Re in P6_3/mmc, freestanding 0.72 nm thick membrane with (10-10) surface orientation, made, conduction along [1-210] at 300 K, 6 layers of atoms, each face ending in Re and cut 0.80 Å above the layer beneath by PBEsol + non-self-consistent spin-orbit coupling on rescaled r2SCAN geometries (remark: not checked against measurements) => ballistic conductance per unit width at E − EF = -0.2 eV 12.2 G₀/nm, ballistic conductance per unit width at E − EF = -0.1 eV 11.5 G₀/nm, ballistic conductance per unit width at E − EF = +0.1 eV 10.5 G₀/nm, ballistic conductance per unit width at E − EF = +0.2 eV 11.0 G₀/nm
Ta2Si in I4/mcm, free-standing 1.03 nm thick (100) film, 10 atomic layers, both faces Si-terminated, 300 K, current along [010] by PBEsol on rescaled r2SCAN geometries (remark: not checked against measurements) => ballistic conductance per unit width at E − EF = -0.2 eV 5.26 G₀/nm, ballistic conductance per unit width at E − EF = -0.1 eV 4.35 G₀/nm, ballistic conductance per unit width at E − EF = +0.1 eV 4.25 G₀/nm, ballistic conductance per unit width at E − EF = +0.2 eV 5.60 G₀/nm
RhAl in Pm-3m, freestanding 5.05 nm thick membrane with (110) surface orientation, made, 24-monolayer film, J ∥ [1-10], 300 K by PBEsol + non-self-consistent spin-orbit coupling on rescaled r2SCAN geometries (remark: not checked against measurements) => ballistic conductance per unit width at E − EF = -0.2 eV 22.4 G₀/nm, ballistic conductance per unit width at E − EF = -0.1 eV 22.8 G₀/nm, ballistic conductance per unit width at E − EF = +0.1 eV 26.8 G₀/nm, ballistic conductance per unit width at E − EF = +0.2 eV 31.5 G₀/nm
RhSi in Pnma, freestanding 0.93 nm thick membrane with (010) surface orientation, made, 6-monolayer film, J ∥ [001], 300 K by RPBE on rescaled r2SCAN geometries (remark: not checked against measurements) => ballistic conductance per unit width at E − EF = -0.2 eV 2.56 G₀/nm, ballistic conductance per unit width at E − EF = -0.1 eV 2.30 G₀/nm, ballistic conductance per unit width at E − EF = +0.1 eV 2.30 G₀/nm, ballistic conductance per unit width at E − EF = +0.2 eV 2.62 G₀/nm
PtAl2 in Fm-3m, freestanding 0.49 nm thick membrane with (100) surface orientation, made, 3 atomic layers thick, Al-terminated top and bottom, current in the [001] direction at 300 K by PBEsol on rescaled r2SCAN geometries (remark: not checked against measurements) => ballistic conductance per unit width G/W 4.86 G₀/nm, specific ballistic conductance Gb/A 0.766 ×10¹⁵ S/m², bulk-normalized ballistic conductance per area 0.831, conductivity relative to bulk at the same constant relaxation time 0.777
Ni2Al3 in P-3m1, free-standing 1.8 nm thick (10-10) film, 16 atomic layers, both faces Al-terminated, 300 K, current along [0001] by DFT-r2SCAN (remark: not checked against measurements) => ballistic conductance per unit width at E − EF = -0.2 eV 8.71 G₀/nm, ballistic conductance per unit width at E − EF = -0.1 eV 7.79 G₀/nm, ballistic conductance per unit width at E − EF = +0.1 eV 7.86 G₀/nm, ballistic conductance per unit width at E − EF = +0.2 eV 8.19 G₀/nm
IrSi in Pnma, freestanding 3.14 nm thick membrane with (001) surface orientation, made, 40 atomic planes, Si termination top and bottom, bulk-truncated d12(Si–Ir) = 0.89 Å, 300 K, I ∥ [010] by PBEsol + non-self-consistent spin-orbit coupling on rescaled r2SCAN geometries (remark: not checked against measurements) => ballistic conductance per unit width at E − EF = -0.2 eV 19.6 G₀/nm, ballistic conductance per unit width at E − EF = -0.1 eV 25.3 G₀/nm, ballistic conductance per unit width at E − EF = +0.1 eV 25.8 G₀/nm, ballistic conductance per unit width at E − EF = +0.2 eV 24.9 G₀/nm
Cu2Al3 in P-3m1, free-standing 0.41 nm thick (11-20) film, 2 atomic layers, 300 K, current along [0001] by DFT-r2SCAN (remark: not checked against measurements) => ballistic conductance per unit width G/W 3.60 G₀/nm, specific ballistic conductance Gb/A 0.681 ×10¹⁵ S/m², bulk-normalized ballistic conductance per area 1.28, conductivity relative to bulk at the same constant relaxation time 1.19
Pt in Fm-3m, freestanding 1.13 nm thick membrane with (111) surface orientation, made, 5-atomic-layer slab, ordered H adsorption on the top side at a coverage of 7.5 × 10¹⁴ atoms/cm², conduction along [1-21] at 300 K by RPBE on rescaled PBEsol geometries (remark: not checked against measurements) => ballistic conductance per unit width at E − EF = -0.2 eV 23.8 G₀/nm, ballistic conductance per unit width at E − EF = -0.1 eV 25.6 G₀/nm, ballistic conductance per unit width at E − EF = +0.1 eV 19.2 G₀/nm, ballistic conductance per unit width at E − EF = +0.2 eV 17.1 G₀/nm
TaC in Fm-3m, freestanding 0.67 nm thick membrane with (100) surface orientation, made, 3-monolayer film, J ∥ [011], 300 K by PBEsol + non-self-consistent spin-orbit coupling on rescaled r2SCAN geometries (remark: not checked against measurements) => ballistic conductance per unit width G/W 8.41 G₀/nm, specific ballistic conductance Gb/A 0.978 ×10¹⁵ S/m², bulk-normalized ballistic conductance per area 0.906, conductivity relative to bulk at the same constant relaxation time 0.712
HfN in Fm-3m, freestanding 1.13 nm thick membrane with (100) surface orientation, made, 5-monolayer film, J ∥ [011], 300 K by DFT-r2SCAN (remark: not checked against measurements) => ballistic conductance per unit width at E − EF = -0.2 eV 13.8 G₀/nm, ballistic conductance per unit width at E − EF = -0.1 eV 13.7 G₀/nm, ballistic conductance per unit width at E − EF = +0.1 eV 13.8 G₀/nm, ballistic conductance per unit width at E − EF = +0.2 eV 14.1 G₀/nm
ScAl in Pm-3m, freestanding 1.91 nm thick membrane with (110) surface orientation, made, 8-monolayer film, J ∥ [001], 300 K by RPBE on rescaled r2SCAN geometries (remark: not checked against measurements) => ballistic conductance per unit width G/W 9.89 G₀/nm, specific ballistic conductance Gb/A 0.397 ×10¹⁵ S/m², bulk-normalized ballistic conductance per area 1.05, conductivity relative to bulk at the same constant relaxation time 0.901
NiSi in Pnma, freestanding 1.11 nm thick membrane with (001) surface orientation, made, 16 atomic planes, both sides ending in Si 0.59 Å above the adjacent Ni plane as cut, ordered O overlayer adsorbed on the upper side at 5.9 atoms nm⁻², current in the [010] direction at 300 K by PBEsol on rescaled r2SCAN geometries (remark: not checked against measurements) => ballistic conductance per unit width G/W 5.84 G₀/nm, specific ballistic conductance Gb/A 0.407 ×10¹⁵ S/m², bulk-normalized ballistic conductance per area 0.705, conductivity relative to bulk at the same constant relaxation time 0.593, ballistic conductance ratio G/G_clean (same crystallographic direction) 0.770
PtSi in Pnma, freestanding 1.79 nm thick membrane with (001) surface orientation, made, 24 atomic planes, Si termination top and bottom, bulk-truncated d12(Si–Pt) = 0.66 Å, 300 K, I ∥ [100] by PBEsol on rescaled r2SCAN geometries (remark: not checked against measurements) => ballistic conductance per unit width G/W 7.93 G₀/nm, specific ballistic conductance Gb/A 0.346 ×10¹⁵ S/m², bulk-normalized ballistic conductance per area 0.768, conductivity relative to bulk at the same constant relaxation time 0.638
Os2Al3 in I4/mmm, free-standing 1.42 nm thick (001) film, 10 atomic layers, both faces Al-terminated and cut 1.26 Å above the next Os layer, 300 K, current along [010] by DFT-r2SCAN (remark: not checked against measurements) => ballistic conductance per unit width at E − EF = -0.2 eV 11.3 G₀/nm, ballistic conductance per unit width at E − EF = -0.1 eV 10.2 G₀/nm, ballistic conductance per unit width at E − EF = +0.1 eV 8.49 G₀/nm, ballistic conductance per unit width at E − EF = +0.2 eV 8.04 G₀/nm
Ta2N in P-3m1, freestanding 0.7 nm thick membrane with (01-11) surface orientation, made, 9 atomic planes, Ta termination top and bottom, bulk-truncated d12(Ta–N) = 0.18 Å, 300 K, I ∥ [2-1-10] by DFT-r2SCAN (remark: not checked against measurements) => ballistic conductance per unit width at E − EF = -0.2 eV 3.62 G₀/nm, ballistic conductance per unit width at E − EF = -0.1 eV 4.25 G₀/nm, ballistic conductance per unit width at E − EF = +0.1 eV 3.84 G₀/nm, ballistic conductance per unit width at E − EF = +0.2 eV 3.75 G₀/nm
PtAl in P2_13, freestanding 1.22 nm thick membrane with (100) surface orientation, made, 10 at. layers, each face Al/Pt-term. and cut 0.92 Å above next Al/Pt layer, ordered Cl(ads) on top face, 4.2 at./nm², T = 300 K, I ∥ lower-conductance in-plane <100> by PBEsol on rescaled r2SCAN geometries (remark: not checked against measurements) => ballistic conductance per unit width G/W 4.06 G₀/nm, specific ballistic conductance Gb/A 0.258 ×10¹⁵ S/m², bulk-normalized ballistic conductance per area 1.24, conductivity relative to bulk at the same constant relaxation time 1.07, ballistic conductance ratio G/G_clean (same crystallographic direction) 0.811
TaP in I4_1md, freestanding 1.14 nm thick membrane with (001) surface orientation, made, non-symmetric slab, 8 layers of atoms, tantalum-terminated upper face decorated with ordered nitrogen adatoms (9 nm⁻²), at 300 K, current parallel to the less resistive <100> axis in the film plane by RPBE on rescaled r2SCAN geometries (remark: not checked against measurements) => ballistic conductance per unit width G/W 5.84 G₀/nm, specific ballistic conductance Gb/A 0.394 ×10¹⁵ S/m², bulk-normalized ballistic conductance per area 7.81, conductivity relative to bulk at the same constant relaxation time 6.11
NbAs in I4_1md, freestanding 0.68 nm thick membrane with (112) surface orientation, made, thickness: 6 atomic layers, non-equivalent faces, top termination: Nb, top-side adsorbate: O (ordered, 3.2 atoms/nm²), T = 300 K, J ∥ [11-1] by PBEsol on rescaled r2SCAN geometries (remark: not checked against measurements; functionals differ widely on its moments) => ballistic conductance per unit width at E − EF = -0.2 eV 1.27 G₀/nm, ballistic conductance per unit width at E − EF = -0.1 eV 2.43 G₀/nm, ballistic conductance per unit width at E − EF = +0.1 eV 2.13 G₀/nm, ballistic conductance per unit width at E − EF = +0.2 eV 2.12 G₀/nm
TaN in Fm-3m, freestanding 1.91 nm thick membrane with (111) surface orientation, made, 15 atomic layers thick, Ta-terminated top and bottom, current in the [10-1] direction at 300 K by DFT-r2SCAN (remark: not checked against measurements) => ballistic conductance per unit width G/W 23.5 G₀/nm, specific ballistic conductance Gb/A 0.957 ×10¹⁵ S/m², bulk-normalized ballistic conductance per area 0.581, conductivity relative to bulk at the same constant relaxation time 0.395
CuAl2 in I4/mcm, freestanding 0.8 nm thick membrane with (100) surface orientation, made, [001] transport at 300 K, 8-atomic-layer slab with two Al-terminated surfaces, each cleaved 1.09 Å above the underlying Al layer, top side carrying an ordered H adlayer of 3.5 × 10¹⁴ atoms/cm² by DFT-r2SCAN (remark: not checked against measurements) => ballistic conductance per unit width G/W 7.50 G₀/nm, specific ballistic conductance Gb/A 0.727 ×10¹⁵ S/m², bulk-normalized ballistic conductance per area 0.652, conductivity relative to bulk at the same constant relaxation time 0.490, ballistic conductance ratio G/G_clean (same crystallographic direction) 0.888
WC in P-6m2, freestanding 0.71 nm thick membrane with (0001) surface orientation, made, 5-atomic-layer slab, W termination on both surfaces, ordered H overlayer adsorbed on the upper one at a coverage of 6.8 atoms/nm², 300 K, current ∥ [11-20] by PBEsol + non-self-consistent spin-orbit coupling on rescaled r2SCAN geometries (remark: not checked against measurements) => ballistic conductance per unit width G/W 6.00 G₀/nm, specific ballistic conductance Gb/A 0.658 ×10¹⁵ S/m², bulk-normalized ballistic conductance per area 2.20, conductivity relative to bulk at the same constant relaxation time 1.76, ballistic conductance ratio G/G_clean (same crystallographic direction) 0.982
Ti in P63/mmc, free-standing 1.39 nm thick (0001) film, 6 atomic layers, 300 K, current along [1-100] by RPBE on rescaled r2SCAN geometries (remark: not checked against measurements; functionals differ widely on its moments) => ballistic conductance per unit width G/W 11.3 G₀/nm, specific ballistic conductance Gb/A 0.622 ×10¹⁵ S/m², bulk-normalized ballistic conductance per area 1.03, conductivity relative to bulk at the same constant relaxation time 0.830, relative contribution of the majority spin channel to the total ballistic conductance 51 %
Al3Hf in I4/mmm, free-standing 0.47 nm thick (112) film, D022 structure, 2 atomic layers, 300 K, current along [1-10] by PBEsol on rescaled r2SCAN geometries (remark: not checked against measurements) => ballistic conductance per unit width G/W 2.26 G₀/nm, specific ballistic conductance Gb/A 0.374 ×10¹⁵ S/m², bulk-normalized ballistic conductance per area 0.808, conductivity relative to bulk at the same constant relaxation time 0.563
PdSi in Pnma, free-standing 1.23 nm thick (001) film, 16 atomic layers, both faces Si-terminated and cut 0.73 Å above the next Pd layer, 300 K, current along [100] by DFT-r2SCAN (remark: not checked against measurements) => ballistic conductance per unit width G/W 6.27 G₀/nm, specific ballistic conductance Gb/A 0.396 ×10¹⁵ S/m², bulk-normalized ballistic conductance per area 0.654, conductivity relative to bulk at the same constant relaxation time 0.393
AuAl2 in Fm-3m, freestanding 0.85 nm thick membrane with (110) surface orientation, made, 4-monolayer film, J ∥ [1-10], 300 K by DFT-r2SCAN (remark: not checked against measurements) => ballistic conductance per unit width G/W 7.14 G₀/nm, specific ballistic conductance Gb/A 0.651 ×10¹⁵ S/m², bulk-normalized ballistic conductance per area 0.914, conductivity relative to bulk at the same constant relaxation time 0.649
W2N in I4_1/amd, freestanding 0.79 nm thick membrane with (001) surface orientation, made, 12-layer slab, W termination on both surfaces, cleavage plane 0.14 Å above the next N plane, 300 K, transport along the higher-conductance in-plane ⟨100⟩ direction by PBEsol + non-self-consistent spin-orbit coupling on rescaled r2SCAN geometries (remark: not checked against measurements) => ballistic conductance per unit width at E − EF = -0.2 eV 7.41 G₀/nm, ballistic conductance per unit width at E − EF = -0.1 eV 7.84 G₀/nm, ballistic conductance per unit width at E − EF = +0.1 eV 7.15 G₀/nm, ballistic conductance per unit width at E − EF = +0.2 eV 6.39 G₀/nm
Pd2Al3 in P-3m1, freestanding 0.42 nm thick membrane with (11-20) surface orientation, made, 2-monolayer film, J ∥ [1-100], 300 K by PBEsol on rescaled r2SCAN geometries (remark: not checked against measurements) => ballistic conductance per unit width at E − EF = -0.2 eV 5.40 G₀/nm, ballistic conductance per unit width at E − EF = -0.1 eV 5.89 G₀/nm, ballistic conductance per unit width at E − EF = +0.1 eV 4.86 G₀/nm, ballistic conductance per unit width at E − EF = +0.2 eV 4.14 G₀/nm
WSi2 in I4/mmm, freestanding 1.14 nm thick membrane with (110) surface orientation, made, 5-atomic-layer slab, ordered Cl adsorption on the top side at a coverage of 5.6 × 10¹⁴ atoms/cm², conduction along [1-1-1] at 300 K by RPBE on rescaled r2SCAN geometries (remark: not checked against measurements) => ballistic conductance per unit width G/W 7.28 G₀/nm, specific ballistic conductance Gb/A 0.492 ×10¹⁵ S/m², bulk-normalized ballistic conductance per area 3.09, conductivity relative to bulk at the same constant relaxation time 1.41, ballistic conductance ratio G/G_clean (same crystallographic direction) 1.16
Co in P6_3/mmc, freestanding 1.84 nm thick membrane with (11-20) surface orientation, made, 15-monolayer film, J ∥ [0001], 300 K by DFT-PBEsol (remark: not checked against measurements; a lower magnetic state may have been missed) => ballistic conductance per unit width G/W 24.9 G₀/nm, specific ballistic conductance Gb/A 1.05 ×10¹⁵ S/m², bulk-normalized ballistic conductance per area 0.756, conductivity relative to bulk at the same constant relaxation time 0.732, relative contribution of the majority spin channel to the total ballistic conductance 38 %
NbP in I4_1md, freestanding 0.67 nm thick membrane with (100) surface orientation, made, 4-atomic-layer slab, ordered O adsorption on the top side at a coverage of 2.6 × 10¹⁴ atoms/cm², conduction along [001] at 300 K by PBEsol + non-self-consistent spin-orbit coupling on rescaled r2SCAN geometries (remark: not checked against measurements; functionals differ widely on its moments) => ballistic conductance per unit width G/W 1.90 G₀/nm, specific ballistic conductance Gb/A 0.221 ×10¹⁵ S/m², bulk-normalized ballistic conductance per area 8.88, conductivity relative to bulk at the same constant relaxation time 6.97, ballistic conductance ratio G/G_clean (same crystallographic direction) 0.827
Cu3Al in Pmmn, freestanding 0.45 nm thick membrane with (001) surface orientation, made, 4-layer slab, symmetric Al/Cu termination with the cut plane 0.77 Å above the nearest Cu layer beneath it, a shorter than b, T = 300 K, transport along [100] by RPBE on rescaled r2SCAN geometries (remark: not checked against measurements) => ballistic conductance per unit width G/W 6.66 G₀/nm, specific ballistic conductance Gb/A 1.13 ×10¹⁵ S/m², bulk-normalized ballistic conductance per area 1.11, conductivity relative to bulk at the same constant relaxation time 0.997